Calculated properties

compound	space group	case	functional	remark	net magnetization [μ_B/atom]
SnGaMn	-	slab cut parallel to the (001) plane, roughly 12 Å in thickness, outermost Sn sites occupied by Zn	HISS	-	1.1
GdLiO2	Pnma	(100) face, t_film = 11.3 Å	HSE	-	1.8
MnPtNi4	P2/m	-	r²SCAN+rVV10	-	1.2
CoMn2Cr	P4/mmm	-	PBEsol+SOC	doubtful	1.2
AuSc	-	slab cut parallel to the (110) plane, roughly 14 Å in thickness, outermost Sc sites occupied by Mn	r²SCAN	-	0.8
Ag3Ni4Co5	Cm	-	BEEF-vdW	-	0.9
LaCoNiP2	I-4m2	(100) surface, 7.6 Å film	BEEF-vdW	-	0.0
NiPtFe	C2	-	vdW-DF-cx	-	1.3
Au6Pd3Mn2	C2/m	-	optB86b-vdW	-	0.8
Ce2GeBr2	P-3m1	-	rev-vdW-DF2+SOC	-	0.3
AgCoZr4	P4/mmm	-	r²SCAN	-	0.2
CoMnGe	P6_3/mmc	(10-10) face, t_film = 13.9 Å	HSE	-	1.5
V2NbS6	P-31m	-	revTPSS	-	0.3
Co3CsO6	C2/m	(010) face, t_film = 8.4 Å	r²SCAN+rVV10	-	0.4
Rh3Cr	P6_3/mmc	(0001) face, t_film = 4.2 Å	r²SCAN	doubtful	0.3
CrPS3Te	C2/m	-	r²SCAN	-	0.5
NiPtFe4	Pmmm	(110) face, t_film = 6.2 Å	GGA-PBEsol	doubtful	2.1
SrNiF4	-	(010) film, about 7 Å thick (on the ordered crystal's own axes), with H for the outermost F	GGA-PBEsol	-	0.3
Cu2Co5	Immm	(100) face, t_film = 6.2 Å	r²SCAN	-	1.3
VO2	Cmcm	-	GGA-PBEsol	-	0.3
TiCo2Al	-	(100) film, about 9 Å thick (on the ordered crystal's own axes), with Mg for the outermost Al	GGA-PBEsol	doubtful: the cells may be in different spin or electronic states, so their differences needn't come from the stated change	0.2
Ni4Co3V	I4/mmm	(100) face, t_film = 3.4 Å	r²SCAN	doubtful	0.8
NiPtCo4Fe4	Amm2	(010) face, t_film = 7.2 Å	BLYP	-	1.9
CoFeSb4	P2/m	-	HSEsol	-	0.2
PdNiCs2C4N4Br2	I4/mmm	-	r²SCAN	-	0.1
FeCuSr2O3S	P4/nmm	(100) face, t_film = 7.7 Å	GGA-PBEsol	doubtful: a reported test of magnetic order or of stability may not show what is said of it	0.5
Ni4Fe3Mn3	P4/mmm	(110) face, t_film = 3.5 Å	GGA-PBEsol	-	2.3
IrLaGeN	-	slab cut parallel to the (100) plane, ~10 Å thick, indexed on the ordered crystal's axes, outermost Ir replaced by Co	HSE	doubtful: the cells may be in different spin or electronic states, so their differences needn't come from the stated change	0.1
VMoCr2N4	P-6m2	(11-20) face, t_film = 6.9 Å	GGA-PBEsol	doubtful	0.1
GaTi2N	-	slab cut parallel to the (11-20) plane, ~9 Å thick, indexed on the ordered crystal's axes, outermost Ti replaced by Fe	r²SCAN	-	0.4
Co2AgCu	I4/mmm	(100) surface, 8.9 Å film	vdW-DF	-	0.9
Pt5Cr	-	slab cut parallel to the (010) plane, thickness t ≈ 12 Å	LDA	-	0.4